Formula & Symmetry & Theory & Remark & Highest-frequency Γ mode without LO–TO splitting [cm⁻¹] \\
\hline
SnTi4C3Ge2 & P3m1, #156 & PET-MAD-S 1.6 (machine-learned potential) & without LO-TO splitting & 716 \\